Calculations on (cyclopentadienyl)tris(dimethylamido)hafnium adsorbed on a full inhibitor layer of 3-hexyne (bound by hexyne → C6H9* + ½ H2; 2.7 per nm²), less one molecule per cell, on bare Cu(111) (1.48 nm² cell, gas at 10 Pa) with transition-state theory on optB88-vdW//r²SCAN+rVV10 (remark: not checked against measurements; with estimated vibrations) yield a log10 of the equilibrium fractional coverage by the intact molecule at 250 °C, ignoring reactions of -4.7.